Calculated properties

We ran r²SCAN on Al2Cu3Y (P6/mmm, No. 191) and found that its average volume of yttrium atoms by Bader partitioning is 16.0 Å3, its average volume of copper atoms by Bader partitioning is 19.6 Å3 and its average volume of aluminum atoms by Bader partitioning is 9.8 Å3.